First-principles data

- α-Rb₂Te(010) slab (Pnma), 11.0-Å-thick slab: BEEF-vdW valence band maximum below the vacuum level 3.49 eV; vs lab value: Rb2Te (phase not stated): ionisation energy = 3.7 eV (photoemission threshold)